First-principles data

GeO6Si2 (space group C2, #5) was studied in DFT-PBEsol, where its a equals 8.659 Å, its unit-cell parameter b equals 4.923 Å and its c lattice constant equals 5.506 Å.
Within DFT-PBE, alpha-O4Sr2V (space group I4/mmm, #139) is found to have a total magnetic moment per atom of 0.12 Bohr magnetons per atom.
Within mBJ, AsBaFZn (space group P4/nmm, #129) is found to have a computed largest eigenvalue gap in the neighborhood of the Fermi level of 1.253 eV and a computed electronic gap between occupied and empty levels of 1.253 eV.
Within r2SCAN+rVV10, a freestanding sheet of VMoO5 (vanadyl molybdate) (space group P4/n, #85) (2 monolayers) is found to have an ionization energy of 6.44 eV.
A Ge-on-Al substitution (Ge(Al)) (5-fold site) in Al2O3 (alumina) (space group R3m, #160) (1 out of 14) was studied in DFT-PBE, where its a equals 3.064 Å, its c lattice constant equals 17.61 Å, its ⟨d_NN⟩ (dopant site, 5-fold coordination) equals 1.952 Å and its relative change in mean atomic volume equals 2.571 %.
Within DFT-PBEsol, a Sn-on-Zr substitution (Sn(Zr)) (site 1 of 2) in HfZr4N5 (hafnium zirconium nitride) (space group R-3m, #166) (25% Sn substitution) is found to have a ⟨d_NN⟩ (dopant site, 6-fold coordination) of 2.950 Å and a relative change in mean atomic volume of 14.01 %.
Within rVV10, a sheet of SnSiTe (space group P4/nmm) (2 layers) is found to have a mean nearest-neighbour distance of 2.961 Å, a separation of the outermost nuclei along the surface normal of 18.85 Å and an average interlayer spacing of 10.88 Å.
Within MACE-MPA-0 (machine-learned potential), HfTiC2 (hafnium titanium carbide) (space group P4/mmm, #123) is found to have a single-crystal elastic constant C44 of 173.8 GPa, a Poisson's ratio from the Hill-averaged bulk and shear moduli of 0.191, a longitudinal acoustic velocity (polycrystalline average) of 7.457 km s⁻¹, a transverse acoustic velocity v_T in polycrystalline form of 4.611 km s⁻¹ and a Debye temperature from elastic constants of 669.4 K.
YCo2Ni2B (yttrium cobalt nickel boride) (space group C222, #21) was studied in DFT-PBE (remark: doubtful: it includes the strain energy of another functional's geometry), where its ΔE_f equals -0.35 eV per atom.
A freestanding sheet of Ga4SSe3 was studied in DFT-PBEsol (remark: doubtful), where its ionization energy equals 6.02 eV.
a (111)-oriented L12 Fe3Pt surface (space group Pm-3m, #221) (slab thickness = 6.4 Å) was studied in DFT-PBEsol, where its surface energy equals 2.26 J/m².
A sheet of MoSeTe (space group P-3m1) (1 layer) was studied in DFT (LDA), where its hole eff. mass (directional harmonic avg.) equals 0.811 m₀.
Within SevenNet-0 (machine-learned potential), Cu3Mg2CdP4 (copper magnesium cadmium phosphide) (space group P-42m, #111) is found to have a G_VRH of 25.74 GPa, an aggregate Young's modulus Y (VRH) of 69.83 GPa, a maximum zone-centre phonon frequency ω_max of the modelled cell of 351.2 1/cm and an alloy formation enthalpy from the P-43m parent compounds Cu3Cd3P4 and Cu3Mg3P4 of 2.880 meV/atom.
Within DFT (LDA), a freestanding sheet of Hf2TiS6 (hafnium titanium sulfide) (space group C2/m, #12) (layer count 1) is found to have an ionization energy of 6.37 eV.
A (11-20)-oriented slab of AsGa2Sb (~8 Å thick ({110} of the parent cubic lattice)) was studied in DFT-PBEsol, where its a equals 7.216 Å, its unit-cell parameter b equals 7.223 Å, its mean nearest-neighbour distance equals 2.491 Å and its separation of the outermost nuclei along the surface normal equals 7.177 Å.
Measurements on PbTe (Fm-3m) find an electron affinity of 4.6 eV. a (001)-oriented rock-salt lead telluride surface (slab thickness = 16.4 Å) was studied in r2SCAN+rVV10, where its electron affinity χ equals 3.68 eV.
a (100)-oriented T′-phase lanthanum cuprate surface (slab thickness = 9.9 Å) was studied in optB88-vdW, where its D(E) averaged from about 0.2 eV below to about 0.2 eV above E_F equals 0.156 states/eV per atom.
the Fe-Co-Ni-Al compound Fe2CoNiAl4 (space group P4/mmm, #123) was studied in DFT-PBE, where its volume equals 11.8 Å³/atom.
Within DFT-PBE, a neutral vacancy on the O sublattice (V(O)) (site 1 of 4) in CdZn3O4 (cadmium zinc oxide) (space group P3m1, #156) (32-atom cell, chemical potentials of the pure elements) is found to have an E_form of 3.76 eV.
As measured, BN (F-43m) has a longitudinal speed of sound of 16000 m/s (zinc blende, orientational average, inelastic X-ray scattering), a transverse speed of sound of 11200 m/s (zinc blende, orientational average, inelastic X-ray scattering) and a Debye temperature of 1700 K (zincblende, derived from infrared spectrum, infrared spectroscopy). Within GFN1-xTB (tight binding), c-boron nitride is found to have a longitudinal acoustic velocity (polycrystalline average) of 15.76 km s⁻¹, a transverse acoustic velocity v_T in polycrystalline form of 10.13 km s⁻¹ and a Debye temperature from elastic constants of 1835 K.
Within DFT-PBE, a (111)-oriented L12 Cu3Pd surface (space group Pm-3m, #221) (slab thickness = 4.3 Å) is found to have a surface energy of 1.37 J/m².
When PtSi (Pnma) is measured, the work function is 5.4 eV (300 K). Within DFT-PBE, a (010)-oriented orthorhombic platinum silicide surface (slab thickness = 7.2 Å) is found to have a work function Φ of 4.90 eV.
Within DFT-PBE, the (11-20) surface of TiNbCN (space group R3m) (7.7 Å film) (remark: doubtful) is found to have a D(E) averaged from about 0.2 eV below to about 0.2 eV above E_F of 0.456 states/eV per atom.
Within DFT-PBE, MgSn3Se4 (magnesium tin selenide) (space group Pm-3m, #221) is found to have a volume of 26.4 Å³/atom.
Within DFT-PBE, Al5Ga3P7Sb (space group Cm, #8) is found to have a density of 3.237 g/cc, a mean nearest-neighbour distance of 2.398 Å, an a of 26.86 Å, a unit-cell parameter b of 3.947 Å, a c lattice constant of 6.828 Å and a conventional unit cell angle β of 104.7 deg.
Within MACE-MPA-0 (machine-learned potential), CoNiB2 (space group Pmn21) is found to have a bulk modulus B_0 of 264 GPa.
Within PET-OMat-S+D3(BJ) (machine-learned potential), a freestanding sheet of S2Se2SnZr (space group Pm, #6) (2 monolayers) is found to have a cleavage energy of 0.39 J/m².
Within DFT-PBE, ScInN2 (space group R-3m) is found to have a hole eff. mass (directional harmonic avg.) of 0.426 m₀, a G_VRH of 100.5 GPa, an aggregate Young's modulus Y (VRH) of 253.8 GPa, a single-crystal elastic constant C11 of 356.8 GPa and a single-crystal elastic constant C12 of 103.3 GPa.
TiNbSi2 (space group Immm) was studied in DFT-PBE, where its D(E) averaged from about 0.2 eV below to about 0.2 eV above E_F equals 0.489 states/eV per atom and its ⟨v_F⟩ equals 5.252 10⁵ m/s.
Ga2Al3Sb5 (gallium aluminum antimonide) (space group C2, #5) was studied in PW91 (remark: doubtful: it includes the strain energy of another functional's geometry), where its ΔE_f equals -0.19 eV per atom.
Se3TeW2 (space group Pmc2_1, #26) was studied in DFT (LDA), where its volume equals 20.9 Å³/atom.
A neutral vacancy on the Mg sublattice (V(Mg)) in B2 LuMg (space group Pm-3m, #221) (32-site supercell) was studied in DFT-r2SCAN, where its D(E) averaged from about 0.4 eV below to about 0.4 eV above E_F equals 0.889 states/eV per atom.